First-principles data

Task: estimate the r2SCAN-D4/SMD//B3LYP-D4 result for the aqueous cleavage of the Si-H bond of Si(OSiH3)(SiH3)2-H (a cluster model of silicon's native oxide) by acid hydrolysis with H3O⁺ (reactants plus 3 explicit H2O, etchant conc. 1 M, direct non-adduct route) (remark: this method missed its lab check; probably too high, as the hydronium must stay beside the bond).
Answer: Gibbs free energy of association of the separated reactants into the reactant complex at 25 °C 40.1 kJ/mol and G_rel of the product complex (25 °C, reference: infinitely separated reactants) -27.9 kJ/mol

Q: What does r2SCAN-D4/SMD//B3LYP-D4 give for the attack of aqueous F⁻, accompanied by NH4⁺, that breaks the Si–Si bond of the Si cluster model SiH(SiH3)(OH)-SiH3 (associative reaction path, 1 M etchant as a preformed complex, 3 added explicit waters) (remark: this method missed its lab check)?
A: The Gibbs free energy of association of the separated reactants into the reactant complex at 25 °C is 11.2 kJ/mol, the activation free energy from the separated reactants to the first transition state (Si–F bond formation) at 25 °C is 40.1 kJ/mol, the G(first intermediate, adduct) − G(separated reactants) at 25 °C is 31.6 kJ/mol, the G(TS2) − G(separated reactants) for the Si–Si bond-breaking step at 25 °C is 63.9 kJ/mol, the relative Gibbs energy ΔG of INT2 (bond cleaved, incoming group bound to the central atom, 25 °C, separated reactants as zero) is 52.2 kJ/mol and the free energy of the third activated complex (H transfer) relative to the sum of the individual reactant free energies at 25 °C is 43.7 kJ/mol.

Q: What does LC-ωPBE-D3(BJ)/SMD//B3LYP-D4 give for the aqueous cleavage of the Si-Si bond of SiH(OSiH3)(SiH3)-SiH3 (a cluster model of silicon's native oxide) by OH⁻ with N(CH3)4⁺ (3 further explicit waters, etchant at 1 mol/L, its parts already together, associative path) (remark: this method missed its lab check)?
A: The Gibbs free energy of association of the separated reactants into the reactant complex at 25 °C is 23.3 kJ/mol, the G(first intermediate, adduct) − G(separated reactants) at 25 °C is 3.5 kJ/mol, the G(TS2) − G(separated reactants) for the Si–Si bond-breaking step at 25 °C is 24.5 kJ/mol, the relative Gibbs energy ΔG of INT2 (bond cleaved, incoming group bound to the central atom, 25 °C, separated reactants as zero) is 9.8 kJ/mol and the G_rel of the product complex (25 °C, reference: infinitely separated reactants) is -98.1 kJ/mol.

Q: What does ωB97M-V/C-PCM//B3LYP-D4 give for Si-O bond breaking by F⁻(aq) in SiO2 modeled as a Si(OSiH3)F2-OSiH3 cluster (associative attack at 1 molar etchant, with 4 more water molecules included explicitly) (remark: this method missed its lab check)?
A: The Gibbs free energy of association of the separated reactants into the reactant complex at 25 °C is 22.3 kJ/mol, the activation free energy from the separated reactants to the first transition state (Si–F bond formation) at 25 °C is 22.4 kJ/mol, the G(first intermediate, adduct) − G(separated reactants) at 25 °C is -12.7 kJ/mol, the Gibbs energy of the Si–O bond-forming transition state (TS2) at 25 °C measured from the reactants at infinite separation is 10.3 kJ/mol, the free energy of intermediate 2 (an adduct) with respect to the isolated reactants at 25 °C is -1.4 kJ/mol and the G_rel of the 3rd TS (3 H transfers, T = 25 °C, separated reactants as reference) is 38.7 kJ/mol.

Q: What does ωB97M-V/C-PCM//B3LYP-D4 give for the aqueous cleavage of the Si-N bond of the silicon oxynitride cluster model Si(OSiH3)(NH2)2-NHSiH3 by F⁻ with NH4⁺ (associative reaction path, 1 M etchant as a preformed complex, 3 added explicit waters) (remark: this method missed its lab check)?
A: The Gibbs free energy of association of the separated reactants into the reactant complex at 25 °C is 26.5 kJ/mol, the activation free energy from the separated reactants to the first transition state (Si–F bond formation) at 25 °C is 54.0 kJ/mol, the G(first intermediate, adduct) − G(separated reactants) at 25 °C is 27.8 kJ/mol, the free energy of the hydrogen-transfer transition state TS2 with respect to the isolated reactants at 25 °C is 51.7 kJ/mol, the free energy of intermediate 2 (an adduct) with respect to the isolated reactants at 25 °C is 29.2 kJ/mol and the G(TS3, Si-N breaking) − ΣG(isolated reactants) at 25 °C is 37.1 kJ/mol.

Task: estimate the ωB97M-V/SMD//B3LYP-D4 result for the wet-etch step in which F⁻ breaks the Si-N bond of SiF2-NH in ring SiF2NH(SiH2NH), a cluster representing silicon nitride, in water (associative attack at 1 molar etchant, with 3 more water molecules included explicitly) (remark: this method missed its lab check).
Answer: Gibbs free energy of association of the separated reactants into the reactant complex at 25 °C 27.8 kJ/mol, activation free energy from the separated reactants to the first transition state (Si–F bond formation) at 25 °C 31.5 kJ/mol, G(first intermediate, adduct) − G(separated reactants) at 25 °C -12.9 kJ/mol, free energy of the hydrogen-transfer transition state TS2 with respect to the isolated reactants at 25 °C 7.0 kJ/mol, free energy of intermediate 2 (an adduct) with respect to the isolated reactants at 25 °C -3.3 kJ/mol and relative free energy ΔG of the adduct INT3 at 25 °C with the separated reactants as reference -3.7 kJ/mol

Task: estimate the ωB97M-V/C-PCM//B3LYP-D4 result for the aqueous oxidation of the Si-H bond of Si-H at a corner of a ten-atom cage cut from silicon and capped with H, as on a (111) face (a cluster model of silicon) by H2O2 with HCl (3 additional explicit water molecules, 1 M preassociated etchant, single-step oxidation) (remark: this method missed its lab check).
Answer: Gibbs free energy of association of the separated reactants into the reactant complex at 25 °C 36.0 kJ/mol and G_rel of the product complex (25 °C, reference: infinitely separated reactants) -392.2 kJ/mol

Q: What does r2SCAN-D4/SMD//B3LYP-D4 give for the aqueous cleavage of the Si-O bond of Si(OH)F2-OSiH3 (a cluster model of SiO2) by HF (4 further explicit waters, etchant at 1 mol/L, associative path) (remark: this method missed its lab check)?
A: The Gibbs free energy of association of the separated reactants into the reactant complex at 25 °C is 11.7 kJ/mol, the free energy of TS1 (Si–F formation with H transfer) relative to the isolated reactants at 25 °C is 31.8 kJ/mol, the ΔGIM relative to the sum of the isolated reactants (adduct intermediate, T = 25 °C) is -3.1 kJ/mol, the Gibbs free energy of TS2 (Si–O bond cleavage with H transfer) relative to the separated reactants at 25 °C is 28.9 kJ/mol and the G_rel of the product complex (25 °C, reference: infinitely separated reactants) is 10.4 kJ/mol.

Task: estimate the ωB97M-V/SMD//B3LYP-D4 result for the cleavage of the Ge–O bond by HF in water for the Ge(OH)3-OSiH3 cluster model of oxidized SiGe (no explicit water beyond the model, etchant concentration 1 mol·L⁻¹, associative mechanism) (remark: this method missed its lab check).
Answer: Gibbs free energy of association of the separated reactants into the reactant complex at 25 °C 6.8 kJ/mol, free energy of TS1 (Ge–F formation with H transfer) relative to the isolated reactants at 25 °C 68.9 kJ/mol, G(first intermediate, adduct) − G(separated reactants) at 25 °C -12.0 kJ/mol, free energy of the hydrogen-transfer transition state TS2 with respect to the isolated reactants at 25 °C 70.1 kJ/mol, free energy of intermediate 2 (an adduct) with respect to the isolated reactants at 25 °C 6.3 kJ/mol and G(TS3, Ge-O breaking) − ΣG(isolated reactants) at 25 °C 7.5 kJ/mol

Q: What does ωB97M-V/SMD//B3LYP-D4 give for the aqueous oxidation of the Ge-H bond of GeH3-H by peracetic acid with HF (3 additional explicit water molecules, 1 M preassociated etchant, single-step oxidation) (remark: this method missed its lab check)?
A: The Gibbs free energy of association of the separated reactants into the reactant complex at 25 °C is 22.6 kJ/mol and the G_rel of the product complex (25 °C, reference: infinitely separated reactants) is -360.8 kJ/mol.

Q: What does r2SCAN-D4/SMD//B3LYP-D4 give for water-induced Zr–N bond breaking at an oxidized zirconium nitride surface under aqueous conditions (cluster model: ZrF3-NH2) (hydrolysis in pure water, 3 additional explicit water molecules) (remark: this method missed its lab check; includes the metal's uptake of water; the metal may hold too few waters)?
A: The Gibbs free energy of association of the separated reactants into the reactant complex at 25 °C is -148.0 kJ/mol, the relative Gibbs free energy of the Zr–N cleavage TS at 25 °C (separated reactants = 0) is -101.6 kJ/mol and the G_rel of the product complex (25 °C, reference: infinitely separated reactants) is -150.4 kJ/mol.

Q: What does PBE0-D3(BJ)/SMD//B3LYP-D4 give for Si-Si bond oxidation by peracetic acid in water (Si cluster model Si(OH)3-SiH(SiH3)2) (3 additional explicit water molecules, 1 M etchant, stepwise oxidation) (remark: this method missed its lab check)?
A: The Gibbs free energy of association of the separated reactants into the reactant complex at 25 °C is 9.3 kJ/mol, the free energy of TS1 (Si–O formation with H transfer) relative to the isolated reactants at 25 °C is 67.5 kJ/mol, the G(first intermediate, adduct) − G(separated reactants) at 25 °C is 55.9 kJ/mol, the free energy of intermediate 2 (an adduct) with respect to the isolated reactants at 25 °C is 44.3 kJ/mol, the ΔG_TS3 (relative to separated reactants, Si-O formation, Si-Si cleavage, O-O cleavage, H transfer, T = 25 °C) is 55.7 kJ/mol and the G_rel of the product complex (25 °C, reference: infinitely separated reactants) is -498.3 kJ/mol.

Q: What does LC-ωPBE-D3(BJ)/SMD//B3LYP-D4 give for the Ge-Ge bond-breaking attack of NH2O⁻(aq) on the Ge(OH)3-GeH3 cluster model of germanium (associative attack at 1 molar etchant, with 3 more water molecules included explicitly) (remark: this method missed its lab check)?
A: The Gibbs free energy of association of the separated reactants into the reactant complex at 25 °C is -5.5 kJ/mol, the activation free energy from the separated reactants to the first transition state (Ge–O bond formation) at 25 °C is 20.4 kJ/mol, the G(first intermediate, adduct) − G(separated reactants) at 25 °C is 2.6 kJ/mol, the G(TS2) − G(separated reactants) for the Ge–Ge bond-breaking step at 25 °C is 91.8 kJ/mol, the relative Gibbs energy ΔG of INT2 (bond cleaved, incoming group bound to the central atom, 25 °C, separated reactants as zero) is 75.3 kJ/mol and the free energy of the third activated complex (H transfer) relative to the sum of the individual reactant free energies at 25 °C is 88.8 kJ/mol.

Task: estimate the LC-ωPBE-D3(BJ)/SMD//B3LYP-D4 result for Ge–Si oxidation by H2SO5(aq) in SiGe modeled as the GeH3-SiH3 cluster (3 additional explicit water molecules, 1 M preassociated etchant, single-step oxidation) (remark: this method missed its lab check).
Answer: Gibbs free energy of association of the separated reactants into the reactant complex at 25 °C 28.4 kJ/mol, ΔG‡ relative to separated reactants for Ge-O bond formation, Si-O bond formation, Ge-Si bond breaking, O-O bond breaking and 2 H transfers, 25 °C 145.5 kJ/mol and G_rel of the product complex (25 °C, reference: infinitely separated reactants) -425.4 kJ/mol

Task: estimate the ωB97M-V/SMD//B3LYP-D4 result for Si–N bond cleavage by aqueous OH⁻ in the silicon nitride cluster model Si(OH)3-NH2 (associative attack at 1 molar etchant, with 2 more water molecules included explicitly) (remark: this method missed its lab check).
Answer: Gibbs free energy of association of the separated reactants into the reactant complex at 25 °C -5.5 kJ/mol, activation free energy from the separated reactants to the first transition state (Si–O bond formation) at 25 °C 38.8 kJ/mol, G(first intermediate, adduct) − G(separated reactants) at 25 °C 7.7 kJ/mol, free energy of the hydrogen-transfer transition state TS2 with respect to the isolated reactants at 25 °C 22.8 kJ/mol, free energy of intermediate 2 (an adduct) with respect to the isolated reactants at 25 °C -1.0 kJ/mol and free energy of the third activated complex (H transfer) relative to the sum of the individual reactant free energies at 25 °C 2.1 kJ/mol

Task: estimate the ωB97M-V/SMD//B3LYP-D4 result for the H3PO4-assisted hydrolysis of the Si–N bond of Si(NH2)2-NH in the Si(NH2)2NH(SiH2NH)3 ring (a silicon nitride cluster model) in aqueous solution (associative attack at 1 molar etchant, with 3 more water molecules included explicitly) (remark: this method missed its lab check).
Answer: Gibbs free energy of association of the separated reactants into the reactant complex at 25 °C -7.8 kJ/mol, activation free energy from the separated reactants to the first transition state (Si–O bond formation) at 25 °C 21.8 kJ/mol, G(first intermediate, adduct) − G(separated reactants) at 25 °C -30.1 kJ/mol, free energy of the second transition state (2 hydrogen transfers) with respect to the isolated reactants at 25 °C -16.2 kJ/mol, free energy of intermediate 2 (an adduct) with respect to the isolated reactants at 25 °C -49.3 kJ/mol and TS3 free energy referenced to the free reactants (Si-O bond making, 25 °C) -5.4 kJ/mol

Q: What does r2SCAN-D4/SMD//B3LYP-D4 give for Si-O bond breaking in Si(OH)3-OSi(CH3)3 by water attack in aqueous solution, as a cluster model of a silylated oxide or low-k film (extra explicit H2O: 3, medium: pure water, mechanism: associative) (remark: this method missed its lab check)?
A: The Gibbs free energy of association of the separated reactants into the reactant complex at 25 °C is 6.1 kJ/mol, the G(first intermediate, adduct) − G(separated reactants) at 25 °C is 85.1 kJ/mol, the free energy of intermediate 2 (an adduct) with respect to the isolated reactants at 25 °C is 75.3 kJ/mol and the G_rel of the product complex (25 °C, reference: infinitely separated reactants) is 19.1 kJ/mol.

Q: What does r2SCAN-D4/SMD//B3LYP-D4 give for the aqueous cleavage of the Si-H bond of Si(SiH3)3-H (a cluster model of silicon) by water (6 further explicit waters, in pure water, direct path with no adduct) (remark: this method missed its lab check)?
A: The Gibbs free energy of association of the separated reactants into the reactant complex at 25 °C is 21.7 kJ/mol, the activation free energy ΔG‡ for Si–H scission with Si–O bond formation and 4 H transfers at 25 °C (referenced to infinitely separated reactants) is 127.9 kJ/mol and the G_rel of the product complex (25 °C, reference: infinitely separated reactants) is -20.3 kJ/mol.

Q: What does r2SCAN-D4/SMD//B3LYP-D4 give for Si–N bond cleavage by aqueous H2PO4⁻ in the silicon nitride cluster model Si(NH2)2(OH)-NH2 (associative attack at 1 molar etchant, with 3 more water molecules included explicitly) (remark: this method missed its lab check)?
A: The Gibbs free energy of association of the separated reactants into the reactant complex at 25 °C is -5.2 kJ/mol, the activation free energy from the separated reactants to the first transition state (Si–O bond formation) at 25 °C is 16.3 kJ/mol, the ΔGIM relative to the sum of the isolated reactants (adduct intermediate, T = 25 °C) is -35.4 kJ/mol, the free energy of the second transition state (Si–N bond breaking) relative to the isolated reactants at 25 °C is -18.7 kJ/mol and the G_rel of the product complex (25 °C, reference: infinitely separated reactants) is -84.8 kJ/mol.

Q: What does ωB97M-V/C-PCM//B3LYP-D4 give for the aqueous cleavage of the Ge-O bond of GeH2(SiH3)-OH (a cluster model of SiGe) by water (3 further explicit waters, in pure water, associative path) (remark: this method missed its lab check)?
A: The Gibbs free energy of association of the separated reactants into the reactant complex at 25 °C is 15.7 kJ/mol, the ΔGIM relative to the sum of the isolated reactants (adduct intermediate, T = 25 °C) is 107.6 kJ/mol and the G_rel of the product complex (25 °C, reference: infinitely separated reactants) is 15.0 kJ/mol.

Task: estimate the PBE0-D3(BJ)/SMD//B3LYP-D4 result for solution-phase oxidation of the Si-Si linkage of SiF3-Si(SiH3)(GeH3)2 (a molecular cluster representing SiGe) by CH3C(O)OOH in water (3 additional explicit water molecules, 1 M etchant, stepwise oxidation) (remark: this method missed its lab check).
Answer: Gibbs free energy of association of the separated reactants into the reactant complex at 25 °C 29.8 kJ/mol, free energy of TS1 (Si–O formation with H transfer) relative to the isolated reactants at 25 °C 39.4 kJ/mol, ΔGIM relative to the sum of the isolated reactants (adduct intermediate, T = 25 °C) 27.5 kJ/mol, G_rel of TS2 (Si–O formation + Si–Si scission + O–O scission + H transfer, 25 °C, zero at isolated reactants) 33.8 kJ/mol and G_rel of the product complex (25 °C, reference: infinitely separated reactants) -471.4 kJ/mol

Q: What does ωB97M-V/C-PCM//B3LYP-D4 give for the breaking of the Si-O bond in a cluster model of SiO2, SiF3-OSi(OH)3, on reaction with HF2⁻ in the aqueous phase (associative attack at 1 molar etchant, with 2 more water molecules included explicitly) (remark: this method missed its lab check)?
A: The Gibbs free energy of association of the separated reactants into the reactant complex at 25 °C is 0.5 kJ/mol, the G(first intermediate, adduct) − G(separated reactants) at 25 °C is -30.6 kJ/mol, the Gibbs free energy of TS2 (Si–F bond formation with H transfer) relative to the separated reactants at 25 °C is 3.5 kJ/mol, the free energy of intermediate 2 (an adduct) with respect to the isolated reactants at 25 °C is -16.4 kJ/mol, the relative free energy ΔG of the adduct INT3 at 25 °C with the separated reactants as reference is -40.9 kJ/mol and the relative Gibbs energy of TS4 (Si-O bond breaking, 25 °C, separated reactants set to zero) is -24.4 kJ/mol.

Task: estimate the ωB97M-V/SMD//B3LYP-D4 result for H3O⁺-promoted acid hydrolysis of the Si–N bond at the Si(NH2)2-NH unit of the silicon nitride model ring Si(NH2)2NH(SiH2NH)3 in water (associative attack at 1 molar etchant, with 3 more water molecules included explicitly) (remark: this method missed its lab check).
Answer: Gibbs free energy of association of the separated reactants into the reactant complex at 25 °C -16.0 kJ/mol, activation free energy from the separated reactants to the first transition state (Si–O bond formation) at 25 °C 2.9 kJ/mol, G(first intermediate, adduct) − G(separated reactants) at 25 °C -9.7 kJ/mol, free energy of the hydrogen-transfer transition state TS2 with respect to the isolated reactants at 25 °C -5.7 kJ/mol, free energy of intermediate 2 (an adduct) with respect to the isolated reactants at 25 °C -16.6 kJ/mol and G_rel of the 3rd TS (2 H transfers, T = 25 °C, separated reactants as reference) 7.7 kJ/mol

Task: estimate the ωB97M-V/C-PCM//B3LYP-D4 result for the aqueous cleavage of the Si-N bond of Si(NH2)(OH)2-NHSiH3 (a cluster model of silicon nitride) by H2F3⁻ (3 further explicit waters, etchant at 1 mol/L, associative path) (remark: this method missed its lab check).
Answer: Gibbs free energy of association of the separated reactants into the reactant complex at 25 °C 5.0 kJ/mol, activation free energy from the separated reactants to the first transition state (Si–F bond formation) at 25 °C 23.4 kJ/mol, G(first intermediate, adduct) − G(separated reactants) at 25 °C -32.8 kJ/mol, free energy of the hydrogen-transfer transition state TS2 with respect to the isolated reactants at 25 °C 10.3 kJ/mol, free energy of intermediate 2 (an adduct) with respect to the isolated reactants at 25 °C -20.1 kJ/mol and G(TS3, Si-N breaking) − ΣG(isolated reactants) at 25 °C 0.6 kJ/mol

Q: What does ωB97M-V/C-PCM//B3LYP-D4 give for the aqueous-phase Ge–Ge cleavage reaction of Ge(GeH3)(OH)2-GeH3 (a cluster model for Ge) with HF (associative attack at 1 molar etchant, with 6 more water molecules included explicitly) (remark: this method missed its lab check)?
A: The Gibbs free energy of association of the separated reactants into the reactant complex at 25 °C is 13.3 kJ/mol, the activation free energy from the separated reactants to the first transition state (Ge–F bond formation) at 25 °C is 74.4 kJ/mol, the G(first intermediate, adduct) − G(separated reactants) at 25 °C is 50.6 kJ/mol, the G(TS2) − G(separated reactants) for the Ge–Ge bond-breaking step at 25 °C is 130.8 kJ/mol, the relative Gibbs energy ΔG of INT2 (bond cleaved, incoming group bound to the central atom, 25 °C, separated reactants as zero) is 129.7 kJ/mol and the G_rel of the product complex (25 °C, reference: infinitely separated reactants) is -4.2 kJ/mol.

Task: estimate the r2SCAN-D4/SMD//B3LYP-D4 result for the aqueous cleavage of the Si-O bond of Si(OH)3-OTi(OH)3 (a cluster model of a silicate of Ti) by water (helped by H3PO4) (3 further explicit waters, etchant at 1 mol/L, associative path) (remark: this method missed its lab check; includes the metal's uptake of water; the metal may hold too few waters; forms with a further bridge, which can be much lower, were left out).
Answer: Gibbs free energy of association of the separated reactants into the reactant complex at 25 °C -30.8 kJ/mol, G(TS1) − ΣG(isolated reactants) at 25 °C (Si–O bond formation and 2 H transfers) 36.7 kJ/mol, ΔGIM relative to the sum of the isolated reactants (adduct intermediate, T = 25 °C) 34.0 kJ/mol, free energy of the second transition state (Si–O bond breaking) relative to the isolated reactants at 25 °C 53.0 kJ/mol and G_rel of the product complex (25 °C, reference: infinitely separated reactants) -3.0 kJ/mol

Task: estimate the ωB97M-V/SMD//B3LYP-D4 result for the oxidation by aqueous H2O2 plus HF of the Si-Si back bond of SiF2-Si on an edge of an H-capped Si10 cluster ((100) model) (3 additional explicit water molecules, 1 M preassociated etchant, stepwise oxidation) (remark: this method missed its lab check).
Answer: Gibbs free energy of association of the separated reactants into the reactant complex at 25 °C 26.8 kJ/mol, ΔGIM relative to the sum of the isolated reactants (adduct intermediate, T = 25 °C) 39.4 kJ/mol, G_rel of TS2 (Si–O formation + Si–Si scission + O–O scission + H transfer, 25 °C, zero at isolated reactants) 58.6 kJ/mol and G_rel of the product complex (25 °C, reference: infinitely separated reactants) -515.9 kJ/mol

Q: What does r2SCAN-D4/SMD//B3LYP-D4 give for the aqueous cleavage of the Si-C bond of Si(OH)3-C2H5 (a cluster model of a low-k film, as made or after a plasma) by HF2⁻ (3 further explicit waters, etchant at 1 mol/L, associative path) (remark: this method missed its lab check)?
A: The Gibbs free energy of association of the separated reactants into the reactant complex at 25 °C is -2.9 kJ/mol, the activation free energy from the separated reactants to the first transition state (Si–F bond formation) at 25 °C is 63.5 kJ/mol, the ΔGIM relative to the sum of the isolated reactants (adduct intermediate, T = 25 °C) is 44.6 kJ/mol, the free energy of the second transition state (Si–C bond breaking and hydrogen transfer) relative to the isolated reactants at 25 °C is 140.8 kJ/mol and the G_rel of the product complex (25 °C, reference: infinitely separated reactants) is -106.8 kJ/mol.

Task: estimate the PBE0-D3(BJ)/SMD//B3LYP-D4 result for the aqueous cleavage of the Si-C bond of SiH-CH2 at a corner of the cage Si4(CH2)6, whose other corners bear H (a cluster model of SiC) by acid hydrolysis with H3O⁺ (3 extra explicit H2O, [etchant] = 1 M, dissociative mechanism) (remark: this method missed its lab check; probably too high, as the hydronium must stay beside the bond).
Answer: Gibbs free energy of association of the separated reactants into the reactant complex at 25 °C 30.2 kJ/mol, ΔG‡(TS1) vs. separated reactants, 3 H transfers, 25 °C 160.8 kJ/mol, free energy at 25 °C of the 1st intermediate, before bond scission, taking the separated reactants as zero 158.6 kJ/mol, second-intermediate free energy ΔG measured from the separate reactants at 25 °C (bond ruptured, nothing bound in its place) 174.5 kJ/mol and G_rel of the product complex (25 °C, reference: infinitely separated reactants) -27.4 kJ/mol

Task: estimate the PBE0-D3(BJ)/SMD//B3LYP-D4 result for the aqueous cleavage of the Si-C bond of Si(CH3)(OH)2-CH3 (a cluster model of a low-k organosilicate) by acid hydrolysis with H3O⁺ (3 further explicit waters, etchant at 1 mol/L, dissociative path) (remark: this method missed its lab check; probably too high, as the hydronium must stay beside the bond).
Answer: Gibbs free energy of association of the separated reactants into the reactant complex at 25 °C 22.3 kJ/mol, Gibbs energy of the first transition state relative to the separated reactants (Si-C breaks and H transfer, 25 °C) 153.0 kJ/mol, Gibbs free energy of the intermediate (bond cleaved, nothing in its place) relative to the separated reactants at 25 °C 106.6 kJ/mol and G_rel of the product complex (25 °C, reference: infinitely separated reactants) -50.1 kJ/mol

Task: estimate the PBE0-D3(BJ)/SMD//B3LYP-D4 result for Si-H bond cleavage in SiH(SiH3)2-H (Si cluster model) by aqueous HF (associative attack at 1 molar etchant, with 4 more water molecules included explicitly) (remark: this method missed its lab check).
Answer: Gibbs free energy of association of the separated reactants into the reactant complex at 25 °C 30.4 kJ/mol, ΔGIM relative to the sum of the isolated reactants (adduct intermediate, T = 25 °C) 77.8 kJ/mol, free-energy change at 25 °C on going from the separated reactants to the second transition state (in which Si–H breaks and 2 H transfers occur) 83.0 kJ/mol and G_rel of the product complex (25 °C, reference: infinitely separated reactants) -10.8 kJ/mol

Q: What does ωB97M-V/SMD//B3LYP-D4 give for the aqueous cleavage of the Sc-N bond of Sc(OH)2(H2O)-NHSc(OH)2(H2O) (a cluster model of ScN) by F⁻ (3 further explicit waters, etchant at 1 mol/L, a path on which the metal first binds the new group) (remark: this method missed its lab check; includes the metal's uptake of water; the metal may hold too few waters; forms with a further bridge, which can be much lower, were left out)?
A: The Gibbs free energy of association of the separated reactants into the reactant complex at 25 °C is -50.6 kJ/mol, the activation free energy from the separated reactants to the first transition state (Sc–F bond formation) at 25 °C is -23.5 kJ/mol and the G_rel of the product complex (25 °C, reference: infinitely separated reactants) is -139.8 kJ/mol.